First-principles data

triclinic ThTe₂Br₂ (space group P-1, no. 2); rev-vdW-DF2; net moment 0.00 μB per atom
orthorhombic CsRbC₂ (space group Pnma, no. 62); DFT-r2SCAN; net moment 0.00 μB per atom
monoclinic Ba(N₃)Cl (space group P2₁/m, no. 11); DFT-HSE06; net moment 0.00 μB per atom
rhombohedral La₂CI (space group R-3m, no. 166); DFT-r2SCAN; net moment 0.04 μB per atom
AuSbI4 (space group C2/m); DFT-r2SCAN; net moment 0.00 μB per atom
tetragonal CuZnPS₄ (space group I-4, no. 82); DFT-HSE06; net moment 0.00 μB per atom
orthorhombic Ra₃SnSe₃S (space group Cmc2₁, no. 36); r2SCAN+rVV10; net moment 0.00 μB per atom
monoclinic TbInTa₂O₈ (space group P2, no. 3); DFT-r2SCAN (remark: 4f moments left out); net moment 0.00 μB per atom